formula; space group; method; mixing energy relative to AlB5As6 and InB5As6 in the Pm structure [meV per atom]
AlInB10As12; Cm; DFT (PBEsol); 1.605